Calculated properties

wurtzite AlN (No. 186), Zr incorporated on the Al sublattice complexed with Be incorporated on the Al sublattice, charge +1, spin 1/2, about C1 symmetry, nucleus: Al with 4 N at 1.87 to 1.90 Å, 1.89 Å from the atom with the most spin, the higher in isotropic coupling's size of 2 such / r2SCAN on HSE06 geometries (remark: the isotropic part lacks core polarization) / a_iso(²⁷Al) -27.7 MHz / b(²⁷Al) = (A∥ − A_iso)/2 0.79 MHz